Calculated properties

Calculations on an isolated slab with 6 metal-atom layers built from bulk P21/c Hf0.5Zr0.5O2 in the (001) orientation (Hf and Zr on alternating planes, 2×1 lateral cell, bare faces, 1 Ba_Hf + 1 V_O in each 53 Å² cell, dopants in the outermost cation plane of the face that had the lower vacuum level prior to doping) with one-shot HSE06 on r²SCAN+rVV10 orbitals and geometries (remark: the same calculation in r2SCAN+rVV10 missed its lab check; includes a lasting rearrangement of the host) yield a Ba segregation energy relative to the film center, negative if favourable of -3.353 eV per Ba.
Calculations on a free-standing (001) film of 6 cation layers cut from monoclinic (P21/c) HfO2 (2×1 cell, bare, doped with 1 Ba for Hf and 1 O vacancy per 53 Å² cell, dopants in the outermost cation layer) with PBEsol on r²SCAN+rVV10 geometries (remark: the same calculation in r2SCAN+rVV10 missed its lab check; includes a lasting rearrangement of the host) yield a Ba segregation energy relative to the film center, negative if favourable of -3.864 eV per Ba.